Computed values

Formula	Case	Functional	Remark	Result
isolated neutral Ta–Bi diatomic system	lowest state identified, atoms colliding head-on, vs. initial relative kinetic energy	scalar-relativistic MP2	not checked against measurements	distance of closest approach (at 300 eV) 1.035 Å
isolated neutral Co–Pb diatomic system	lowest state identified, atoms colliding head-on, vs. initial relative kinetic energy	scalar-relativistic MP2	not checked against measurements; lacks spin-orbit coupling, which matters here; far from CCSD(T), as second order isn't enough	distance of closest approach (at 10 eV) 1.579 Å
isolated neutral Be–I diatomic system	lowest state identified, atoms colliding head-on, vs. initial relative kinetic energy	scalar-relativistic PBE0	not checked against measurements	distance of closest approach (at 1 eV) 1.630 Å; distance of closest approach (at 3 eV) 1.547 Å; distance of closest approach (at 10 eV) 1.373 Å; distance of closest approach (at 30 eV) 1.134 Å; distance of closest approach (at 100 eV) 0.830 Å; distance of closest approach (at 300 eV) 0.595 Å
isolated neutral Y–Pb diatomic system	lowest state identified, atoms colliding head-on, vs. initial relative kinetic energy	scalar-relativistic CCSD(T)	not checked against measurements; lacks spin-orbit coupling, which matters here	distance of closest approach (at 1 eV) 2.238 Å; distance of closest approach (at 3 eV) 2.095 Å; distance of closest approach (at 10 eV) 1.855 Å; distance of closest approach (at 30 eV) 1.584 Å; distance of closest approach (at 100 eV) 1.264 Å
isolated neutral Mo–W diatomic system	lowest state identified, atoms colliding head-on, vs. initial relative kinetic energy	scalar-relativistic PBE0	not checked against measurements; lacks spin-orbit coupling, which matters here	distance of closest approach (at 1 eV) 1.670 Å; distance of closest approach (at 3 eV) 1.618 Å; distance of closest approach (at 10 eV) 1.508 Å; distance of closest approach (at 30 eV) 1.356 Å; distance of closest approach (at 100 eV) 1.145 Å
isolated neutral S–Cs diatomic system	lowest state identified, atoms colliding head-on, vs. initial relative kinetic energy	scalar-relativistic PBE0	not checked against measurements	distance of closest approach (at 1000 eV) 0.585 Å; distance of closest approach (at 3000 eV) 0.3934 Å
isolated neutral Sc–Co diatomic system	lowest state identified, atoms colliding head-on, vs. initial relative kinetic energy	scalar-relativistic MP2	not checked against measurements	distance of closest approach (at 100 eV) 0.879 Å; distance of closest approach (at 300 eV) 0.690 Å; distance of closest approach (at 1000 eV) 0.507 Å; distance of closest approach (at 3000 eV) 0.3403 Å
isolated neutral Mg–As diatomic system	lowest state identified, atoms colliding head-on, vs. initial relative kinetic energy	scalar-relativistic ωB97M-V	not checked against measurements	distance of closest approach (at 1000 eV) 0.4617 Å; distance of closest approach (at 3000 eV) 0.3054 Å
isolated neutral K–V diatomic system	lowest state identified, atoms colliding head-on, vs. initial relative kinetic energy	scalar-relativistic r²SCAN	not checked against measurements; r2SCAN's free V atom has a configuration that isn't the lowest in CCSD(T)	distance of closest approach (at 1 eV) 2.107 Å; distance of closest approach (at 3 eV) 1.819 Å; distance of closest approach (at 10 eV) 1.516 Å; distance of closest approach (at 30 eV) 1.242 Å; distance of closest approach (at 100 eV) 0.940 Å; distance of closest approach (at 300 eV) 0.709 Å
isolated neutral Nb–Tc diatomic system	lowest state identified, atoms colliding head-on, vs. initial relative kinetic energy	scalar-relativistic CCSD(T)	not checked against measurements; less sure, as one determinant describes the pair poorly	distance of closest approach (at 1 eV) 1.572 Å; distance of closest approach (at 3 eV) 1.535 Å; distance of closest approach (at 10 eV) 1.447 Å; distance of closest approach (at 30 eV) 1.309 Å; distance of closest approach (at 100 eV) 1.105 Å
isolated neutral Mn–Ru diatomic system	lowest state identified, atoms colliding head-on, vs. initial relative kinetic energy	scalar-relativistic MP2	not checked against measurements; far from CCSD(T), as second order isn't enough	distance of closest approach (at 30 eV) 1.200 Å
isolated neutral Cr–Co diatomic system	lowest state identified, atoms colliding head-on, vs. initial relative kinetic energy	scalar-relativistic LDA	not checked against measurements	distance of closest approach (at 1 eV) 1.421 Å; distance of closest approach (at 3 eV) 1.361 Å; distance of closest approach (at 10 eV) 1.241 Å; distance of closest approach (at 30 eV) 1.090 Å; distance of closest approach (at 100 eV) 0.890 Å; distance of closest approach (at 300 eV) 0.696 Å